Simulation summary

formula & space group & functional & remark & heat of formation [eV atom⁻¹] & experiment \\
\hline
tin monoxide (SnO) & Cmce, no. 64 & DFT (LDA) & doubtful: it includes the strain energy of another functional's geometry & -1.44 & SnO (tetragonal, P4/nmm): formation enthalpy = -286 kJ/mol \\
ReS2Te2V & Pm, no. 6 & PET-MAD-S 1.6 (machine-learned potential) & doubtful: it includes the strain energy of another functional's geometry & -0.43 & - \\